First-principles data

Crystal	Symmetry	Functional	Remark	Formation energy per atom [eV/atom]
In2TeSe	P63mc	PET-OMAD-S+D3(BJ) (machine-learned potential)	-	-0.30
potassium iron sulfide KFe2S6	Fd-3m	PW91	not the ground state; doubtful: it includes the strain energy of another functional's geometry	-0.20